Simulation summary

ordered GaP<sub>0.5</sub>Sb<sub>0.5</sub> (space group C2)
functional: PBE
bulk modulus: 56 GPa

GaAl<sub>2</sub>(001) slab (space group C2/c), 11.5 Å thin film
functional: PBEsol
mean distance to the nearest neighbour: 2.850 Å
distance between the film's outermost nuclei: 9.666 Å
shortest distance between two atoms: 2.834 Å

CoPt, thin film exposing the (110) face, thickness ≈ 11 Å, Pd substituted for the outermost Pt
functional: PBE
computed band gap: 0.00 eV

TiTaCN (space group R3m), F<sub>C</sub> center, 1/7 substitution
functional: r2SCAN
substitution energy: -1.18 eV

ordered W<sub>0.25</sub>Mo<sub>0.75</sub>Se<sub>1.5</sub>Te<sub>0.5</sub> (space group P3m1), I<sub>Te</sub> center (site 1 of 2), 1/6 substitution
functional: PBE+D3(BJ)
lattice constant a: 3.329 Å
lattice constant c: 26.03 Å
mean distance from the doped site to its 3 nearest neighbours: 2.753 Å
change in volume per atom: -0.054 %

Ti8C2SeS (space group C222)
functional: PBEsol
energy of formation: -0.53 eV per atom

BaHfFe<sub>2</sub>Si<sub>2</sub> (space group P4mm), neutral V<sub>Fe</sub> center, periodic cell with 24 atoms
functional: PBE
mean outward shift of the defect site's first shell of neighbours: -0.061 Å
largest shift of a host atom: 0.321 Å

Ni<sub>3</sub>Zn<sub>3</sub>Ge<sub>2</sub> (space group Pmm2), Si<sub>Ge</sub> center (site 1 of 2), 25% Si doping
functional: LDA
density of states within about 0.4 eV of the Fermi level: 0.409 states/eV per atom